Computed values

With B2GP-PLYP-D3(BJ)//ωB97X-D3(BJ), we obtain for the gas-phase dissociative ionization e⁻ + SnMe2Br2 → SnMe2Br + Br⁺ + 2 e⁻ (remark: not checked against measurements) a thermochemical threshold energy at 0 K of 15.14 eV.